DFT results

Within optB88-vdW, a neutral Li interstitial defect (Li_i) in Pb7SSe4Te2 (C2/m) (supercell size: 42 atoms, reference: pure elements) (remark: doubtful: it includes the strain energy of another functional's geometry) is found to have a defect formation energy of -0.15 eV.
Ga4AgCu3O8 (R-3m) was studied in PBEsol, where its mean electron mass equals 0.44 m_e.
Within LDA, the delafossite GaCuO2(10-10) surface (R-3m) (6.9-Å-thick slab) is found to have a work function of 5.98 eV.
Within HSE06, AlGaBAs3 (Imm2) is found to have a calculated band gap of 1.36 eV.